## hydrogen-passivated Si(100)-2×1 surface with a single H on every dimer atom, reacted Sn(NMe2)4 (split into C6H18N3Sn (on Si) and C2H6N (on Si)), coverage = 0.85/nm2
r2SCAN on r2SCAN+rVV10 geometries results
remark: other products may be lower
change in vacuum level on adsorption (after minus before): -0.28 eV